First-principles data

With RPBE at r2SCAN's lattice, we obtain for a pair made of a substitutional B impurity at the Al site and a substitutional Li impurity at the Al site (B_Al–Li_Al) in wurtzite aluminum nitride in P6_3mc, #186 (defect charge -1, C1 point symmetry) (remark: further local modes may be missing) an interatomic distance d_B–N from the defect B, averaged over 2 adjacent N atoms of 1.619 Å and an interatomic distance d_Li–N from the defect Li, averaged over 3 adjacent N atoms of 1.956 Å.